{"formula": "Ti3RuZnCd", "sg": "I4/mmm, No. 139", "xc": "r2SCAN-L", "remark": "doubtful: it includes the strain energy of another functional's geometry", "alloy formation enthalpy from the P4/mmm parent compounds Ti3RuZn2 and Ti3RuCd2 [meV per atom]": 60.36}